{"formula": "gas-phase fragmentation [MnOBr]⁺ (rearranged structure) → [MnBr]⁺ + O", "xc": "ωB97M-V//ωB97X-D3(BJ)", "remark": "not checked against measurements", "dissociation energy (T = 0 K) [eV]": 2.22}
{"formula": "gas-phase dissociation In(CH2SiMe3)Cl2⁻ → In(CH2SiMe3)Cl + Cl⁻", "xc": "ωB97M-V//ωB97X-D3(BJ)", "remark": "not checked against measurements", "dissociation energy (T = 0 K) [eV]": 2.09}
{"formula": "gas-phase dissociation CH3CF2⁺ → CH2=CF2 + H⁺", "case": "parent molecule: 1,1-difluoroethyl radical", "xc": "ωB97M-V//ωB97X-D3(BJ)", "remark": "not checked against measurements", "dissociation energy (T = 0 K) [eV]": 7.49}
{"formula": "NH₂ neutral loss (TiF(NH₂)⁻ → TiF⁻, gas phase)", "xc": "ωB97M-V//ωB97X-D3(BJ)", "remark": "not checked against measurements", "dissociation energy (T = 0 K) [eV]": 3.74}
{"formula": "gas-phase dissociation TiCp(NH2)2⁻ → TiCp(NH2) + NH2⁻", "xc": "ωB97M-V//ωB97X-D3(BJ)", "remark": "not checked against measurements", "dissociation energy (T = 0 K) [eV]": 3.19}
{"formula": "GeCl⁻ + H dissociation channel of isolated GeHCl⁻", "xc": "ωB97M-V//ωB97X-D3(BJ)", "remark": "not checked against measurements", "dissociation energy (T = 0 K) [eV]": 2.79}
{"formula": "gas-phase dissociation Cu(thd)⁺ → Cu⁺ + thd", "case": "thd: 2,2,6,6-tetramethyl-3,5-heptanedionato", "xc": "ωB97M-V//ωB97X-D3(BJ)", "remark": "not checked against measurements; the double hybrid and the other functionals disagree", "dissociation energy (T = 0 K) [eV]": 3.64}
{"formula": "gas-phase dissociation Se(OH)(OMe)⁻ → Se(OMe) + OH⁻", "xc": "ωB97M-V//ωB97X-D3(BJ)", "remark": "not checked against measurements", "dissociation energy (T = 0 K) [eV]": 1.83}
{"formula": "the gas-phase dissociation RhCl(OH)⁺ → RhCl + OH⁺", "xc": "ωB97M-V//ωB97X-D3(BJ)", "remark": "not checked against measurements", "dissociation energy (T = 0 K) [eV]": 6.09}
{"formula": "F⁻ + Si(CF₃) dissociation channel of isolated Si(CF₃)F⁻", "xc": "ωB97M-V//ωB97X-D3(BJ)", "remark": "not checked against measurements", "dissociation energy (T = 0 K) [eV]": 4.27}
{"formula": "NO neutral loss (Ir(CO)(NO)⁻ → Ir(CO)⁻, gas phase)", "xc": "ωB97M-V//ωB97X-D3(BJ)", "remark": "not checked against measurements; the double hybrid and the other functionals disagree; spin-contaminated", "dissociation energy (T = 0 K) [eV]": 2.68}
{"formula": "I⁻ + ZrCl dissociation channel of isolated ZrClI⁻", "xc": "ωB97M-V//ωB97X-D3(BJ)", "remark": "not checked against measurements; a ground state's spin is unsure", "dissociation energy (T = 0 K) [eV]": 2.54}
{"formula": "CFBr⁺ → Br⁺ + CF in the gas phase", "xc": "ωB97M-V//ωB97X-D3(BJ)", "remark": "not checked against measurements", "dissociation energy (T = 0 K) [eV]": 4.52}
{"formula": "the gas-phase dissociation SnH3(vinyl)⁺ (rearranged) → SnH3⁺ + C2H3", "xc": "ωB97M-V//ωB97X-D3(BJ)", "remark": "not checked against measurements", "dissociation energy (T = 0 K) [eV]": 3.06}
{"formula": "CF₃ elimination from gaseous AsH₂(CF₃)⁺ yielding AsH₂⁺", "xc": "ωB97M-V//ωB97X-D3(BJ)", "remark": "not checked against measurements", "dissociation energy (T = 0 K) [eV]": 2.00}
{"formula": "AsOCl⁺ → O⁺ + AsCl in the gas phase", "xc": "ωB97M-V//ωB97X-D3(BJ)", "remark": "not checked against measurements", "dissociation energy (T = 0 K) [eV]": 8.25}
{"formula": "gas-phase dissociation SiH(OMe)2⁻ → SiH(OMe) + OCH3⁻", "xc": "ωB97M-V//ωB97X-D3(BJ)", "remark": "not checked against measurements", "dissociation energy (T = 0 K) [eV]": 3.05}
{"formula": "MoBr₄⁻ + Cl dissociation channel of isolated MoClBr₄⁻", "xc": "ωB97M-V//ωB97X-D3(BJ)", "remark": "not checked against measurements", "dissociation energy (T = 0 K) [eV]": 3.05}
{"formula": "gas-phase reaction HOF⁻ (weakly bound complex) → OH + F⁻", "xc": "ωB97M-V//ωB97X-D3(BJ)", "remark": "not checked against measurements", "dissociation energy (T = 0 K) [eV]": 1.46}
{"formula": "gas-phase dissociation Zn(NMe2)2⁻ → Zn(NMe2) + NMe2⁻", "xc": "ωB97M-V//ωB97X-D3(BJ)", "remark": "not checked against measurements; the ion is at best metastable", "dissociation energy (T = 0 K) [eV]": 2.48}
{"formula": "H⁻ + SiCl₂I dissociation channel of isolated SiHCl₂I⁻", "xc": "ωB97M-V//ωB97X-D3(BJ)", "remark": "not checked against measurements", "dissociation energy (T = 0 K) [eV]": 3.95}
{"formula": "gas-phase dissociation HfCp(OH)⁺ → Hf(OH)⁺ + Cp", "xc": "ωB97M-V//ωB97X-D3(BJ)", "remark": "not checked against measurements; spin-contaminated", "dissociation energy (T = 0 K) [eV]": 4.63}
{"formula": "the gas-phase dissociation SiF3(OtBu)⁻ (in loosely held pieces) → SiF2(OtBu)⁻ + F", "xc": "ωB97M-V//ωB97X-D3(BJ)", "remark": "not checked against measurements", "dissociation energy (T = 0 K) [eV]": 5.12}
{"formula": "gas-phase dissociation Ir(EtCp)(C2H4)⁻ → Ir(C2H4) + EtCp⁻", "xc": "ωB97M-V//ωB97X-D3(BJ)", "remark": "not checked against measurements", "dissociation energy (T = 0 K) [eV]": 3.14}